{"formula": "Sr2ZnTeO6", "sg": "Fm-3m", "xc": "PBEsol+U", "mean electronic relative permittivity": 4.229, "long-wavelength refractive index (mean over directions)": 2.057, "birefringence (extraordinary less ordinary index)": 0.000}
{"formula": "InH3O3", "sg": "P63/m", "xc": "GGA-PBEsol", "mean electronic relative permittivity": 3.255, "long-wavelength refractive index (mean over directions)": 1.804, "birefringence (extraordinary less ordinary index)": 0.188, "experimental value": "InH3O3 (dzhalindite, Im-3): refractive index 1.716 (at 589 nm)"}
{"formula": "LiH2OBr", "sg": "Cmcm", "xc": "GGA-PBEsol", "mean electronic relative permittivity": 3.060, "long-wavelength refractive index (mean over directions)": 1.749}
{"formula": "ordered Mg0.5Zn0.5SiAs2", "sg": "I-4", "xc": "GGA-PBEsol", "remark": "doubtful", "mean electronic relative permittivity": 11.80, "long-wavelength refractive index (mean over directions)": 3.436}
{"formula": "InGaAl4N6", "sg": "Cm", "xc": "GGA-PBEsol", "mean electronic relative permittivity": 5.239, "long-wavelength refractive index (mean over directions)": 2.289}
{"formula": "thorium silicate (ThSiO4)", "sg": "I41/amd", "xc": "r²SCAN", "mean electronic relative permittivity": 3.506, "long-wavelength refractive index (mean over directions)": 1.873, "birefringence (extraordinary less ordinary index)": 0.058, "experimental value": "refractive index 1.8 (thorite, at 589 nm, anisotropic crystal)"}
{"formula": "K3NaTeSO8", "sg": "P3m1", "xc": "GGA-PBEsol", "mean electronic relative permittivity": 2.584, "long-wavelength refractive index (mean over directions)": 1.607, "birefringence (extraordinary less ordinary index)": 0.013}
{"formula": "cubic antiperovskite trisodium oxybromide", "xc": "GGA-PBEsol", "mean electronic relative permittivity": 3.267, "long-wavelength refractive index (mean over directions)": 1.807, "birefringence (extraordinary less ordinary index)": 0.000}
{"formula": "ordered Sn0.5Si0.5O2", "sg": "P2", "xc": "RPBE", "mean electronic relative permittivity": 2.975}
{"formula": "ordered LiAl0.75Ga0.25C", "sg": "P-43m", "xc": "GGA-PBEsol", "remark": "doubtful", "mean electronic relative permittivity": 7.766, "long-wavelength refractive index (mean over directions)": 2.787}
{"formula": "molybdenum trioxide (MoO3)", "sg": "Ama2", "xc": "PBE+D3(BJ)", "mean electronic relative permittivity": 4.244, "long-wavelength refractive index (mean over directions)": 2.060, "experimental value": "MoO3 (Pnma): electronic permittivity 5.31, refractive index 2.3"}
{"formula": "GeSi2N4", "sg": "R3m", "xc": "DFT-LDA", "mean electronic relative permittivity": 5.638, "long-wavelength refractive index (mean over directions)": 2.374, "birefringence (extraordinary less ordinary index)": 0.033}
{"formula": "ordered NaBr0.5Cl0.5", "sg": "P4/mmm", "xc": "PBE+D3(BJ)", "mean electronic relative permittivity": 2.728, "long-wavelength refractive index (mean over directions)": 1.652, "birefringence (extraordinary less ordinary index)": -0.003}
{"formula": "ordered K2.5Na0.5AuO", "sg": "I4/mmm", "xc": "GGA-PBEsol", "remark": "doubtful", "mean electronic relative permittivity": 4.979}
{"formula": "zinc-blende boron phosphide", "xc": "GGA-PBEsol", "remark": "doubtful", "mean electronic relative permittivity": 9.310, "long-wavelength refractive index (mean over directions)": 3.051, "experimental value": "electronic permittivity 8.6 (zincblende), refractive index 3.34 (at 458 nm, 298 K, Brewster angle)"}
{"formula": "ordered Hf0.25Zr0.5Ti0.25O2", "sg": "Amm2", "xc": "r²SCAN", "mean electronic relative permittivity": 5.478, "long-wavelength refractive index (mean over directions)": 2.341}